Simulation summary

Compound; Case; Theory; Remark; Result
Si(111) terminated with one H per outermost Si atom; etch step (*Si)SiCl3 + HF(g) → *SiH + SiCl3F(g) (HF breaking the last Si-Si back bond), 1.15 nm² cell; transition-state theory on r²SCAN+rVV10; this method missed its lab check on barriers; "log10 of the gas-surface reaction rate per open site in s⁻¹ at 1 Torr and 25 °C, gas phase as the initial state -22.3; log10 of the gas-surface reaction rate per open site in s⁻¹ at 1 Torr and 250 °C, gas phase as the initial state -11.6; log10 of the gas-surface reaction rate per open site in s⁻¹ at 1 Torr and 600 °C, gas phase as the initial state -5.7; log10 of the rate coefficient in s⁻¹ for crossing the activation barrier from the adsorbed state, 25 °C -16.6; log10 of the rate coefficient in s⁻¹ for crossing the activation barrier from the adsorbed state, 250 °C -4.6"
α-cristobalite SiO2(101) with 4.9 single Si-OH groups per nm²; "reaction O-AlEt2* + NH3 → O-AlEt(NH2)* + C2H6 (co-reactant's ligand exchange; following O-H* + AlEt3 → O-AlEt2* + C2H6; the grafted Al is bonded to one O and one OH of the surface), 1.63 nm² cell"; transition-state theory on rev-vdW-DF2//r²SCAN+rVV10; r2SCAN+rVV10 missed its lab check on barriers; "common logarithm of the barrier-crossing frequency per free site, in s⁻¹, from the gas at 1 Torr and 200 °C 4.5; common logarithm of the barrier-crossing frequency per free site, in s⁻¹, from the gas at 1 Torr and 300 °C 4.1; common logarithm of the barrier-crossing frequency per free site, in s⁻¹, from the gas at 1 Torr and 400 °C 3.8; lg(k/s⁻¹), adsorbed state → TS, at 100 °C 3.7; lg(k/s⁻¹), adsorbed state → TS, at 200 °C 5.6; lg(k/s⁻¹), adsorbed state → TS, at 300 °C 6.8"